formula; system; functional; remark; adatom binding energy Eb, free-atom reference (positive = bound) [eV]
single Co adatom on TiN(111), with a full layer of O in the places of the next N, and H on one O in three; adsorption only, no surface reaction; r²SCAN+rVV10; "this method missed its lab check; rests on an intact structure that is metastable against reacting with the surface; an idealized termination"; 1.78